{"formula": "As2 Mg3", "sg": "Ia-3", "case": "Mg_i defect, at the chemical potential limit most favorable to the defect", "xc": "r²SCAN with HSE06 band edges", "remark": "further charges may be stable", "ΔHf (EF = E_VBM + Eg/2) [eV]": -0.37}